DFT results

Q: What does r²SCAN give for NiIr2Se4 [Fd-3m]?
A: The nearest-neighbour bond length d(Ni–Se) is 2.32 Å and the nearest-neighbour bond length d(Ir–Se) is 2.49 Å.